## Mg0.9375Cd0.0625S–GaAs heterointerface on GaAs(110)
HSE06 + spin-orbit coupling results
valence band discontinuity ΔEv (positive if higher in the first layer): -2.52 eV
calculated energy gap of the first layer: 4.26 eV
calculated energy gap of the second layer: 1.30 eV